Calculated properties

HISS run on nitrogen vacancy (V_N) in the vicinity of the Al2O3/GaN(0001) interface, 0.9 Å into the GaN from interface 2, the N face, (000-1), of GaN against Al2O3, at a site bonded to 1 Al + 3 Ga (remark: one site in one model; shallow levels aren't counted) finished: stable charge with the Fermi level at the VBM of GaN = 3 e, stable charge with the Fermi level at the CBM of GaN = 0.00 e
TASK run on O vacancy near the SiO2/polar-GaN interfaces, 4.8 Å into the amorphous SiO2 from interface 2, the N face, (000-1), of GaN against SiO2, at a site bonded to 2 Si (remark: one site in one model; shallow levels aren't counted; a nearby site is lower; a lower state of another sort isn't counted) finished: stable charge with the Fermi level at the VBM of GaN = 2 e, stable charge with the Fermi level at the CBM of GaN = 0.00 e
DFT-r2SCAN run on N dangling bond bonded to three Ga in the Al2SiO5/GaN(0001) interfacial region, 1.2 Å into the GaN from interface 2, the N face, (000-1), of GaN against Al2SiO5 (remark: one site in one model; shallow levels aren't counted) finished: stable charge with the Fermi level at the VBM of GaN = 1 e, stable charge with the Fermi level at the CBM of GaN = -1 e
DFT-r2SCAN run on near-interface interstitial H atom in the pseudomorphic Al0.25Ga0.75N-on-GaN(0001) stack, 5.3 Å into the GaN from interface 1, the Ga face, (0001), of GaN against Al0.25Ga0.75N, bonded to 1 N at charge +1, bonded to 3 Ga at charge -1 (remark: one site in one model; shallow levels aren't counted) finished: stable charge with the Fermi level at the VBM of GaN = 1 e, stable charge with the Fermi level at the CBM of GaN = -1 e